First-principles data

Formula	Space group	System	Theory	Remark	Defect formation energy [eV]
Zr2Ir	I4/mcm	neutral Zr vacancy, 24-atom cell, Zr-rich	PET-MAD-S 1.6 (machine-learned potential)	-	2.48
LaYTe6	-	neutral Te vacancy (next to 4 Te and 2 Y) in a sheet, 32-atom host supercell, chemical potentials taken from the elemental phases	PBEsol	doubtful	0.71
Ga3PSb2	P3m1	neutral Sb vacancy (site 3 of 4), 36-atom host supercell, chemical potentials taken from the elemental phases	PBEsol+D3(BJ)	doubtful: it includes the strain energy of another functional's geometry	2.92
NaAlGe	P4/nmm	neutral Na vacancy, 24-atom host supercell, chemical potentials taken from the elemental phases	PET-OMat-S (machine-learned potential)	-	0.85
In3Ga3As5Sb	P3m1	neutral Sb-on-Ga antisite defect (site 1 of 3), 48-atom host supercell, chemical potentials taken from the elemental phases	PBEsol	doubtful	1.57
Pb3S2Se	P-1	neutral Se-on-Pb antisite (next to 5 S and 1 Se), 36-atom cell, from the pure elements	LDA	doubtful: it includes the strain energy of another functional's geometry	2.45
CdZn6O7	C2/m	neutral O vacancy (site 2 of 4), 42-atom host supercell, chemical potentials taken from the elemental phases	PBE	-	3.27
NaCuO	I4/mmm	neutral O vacancy, 36-atom host supercell, chemical potentials taken from the elemental phases	MACE-MPA-0 (machine-learned potential)	-	4.56
MoVS4	P-6m2	neutral V interstitial, 24-atom cell, from the pure elements	LDA	doubtful: it includes the strain energy of another functional's geometry	-0.70
HfSiC2	P3m1	neutral C vacancy (site 4 of 6), 36-atom cell, from the pure elements	PBEsol	-	1.53
Cd3SSe2	Cm	neutral Se vacancy (site 3 of 4), 36-atom host supercell, chemical potentials taken from the elemental phases	vdW-DF	doubtful: it includes the strain energy of another functional's geometry	1.52
In6PAs5	P3m1	neutral As vacancy (site 4 of 5), 36-atom host supercell, chemical potentials taken from the elemental phases	PET-OMat-S (machine-learned potential)	-	2.12